Computed values

Within PBEsol, baddeleyite (ZrO2) (fourfold O site) is found to have a distance from O to Zr (the nearest Zr) of 2.15 Å, a stretching force constant between O and Zr (the nearest Zr) of 3.6 eV/Å², a distance from O to Zr (the 2nd nearest Zr) of 2.17 Å, a stretching force constant between O and Zr (the 2nd nearest Zr) of 3.3 eV/Å², a distance from O to Zr (the 3rd nearest Zr) of 2.23 Å and a stretching force constant between O and Zr (the 3rd nearest Zr) of 1.7 eV/Å².